Calculated properties

We ran r2SCAN on SrF2 (P-62m) and found that its magnetic moment is 0.0 μB/atom.